Computed values

When As on N's site next to interstitial Be in wurtzite GaN (P63mc) (charge +2, atom: Be with 3 N at 1.71 Å and 6 Ga at 2.27 to 2.59 Å, part of the defect) is calculated with PBEsol ΔSCF on r2SCAN geometries (remark: such values missed their lab check, which had only other elements), the Be 1s BE shift referenced to the beryllium-on-gallium defect with charge -1 is 2.86 eV.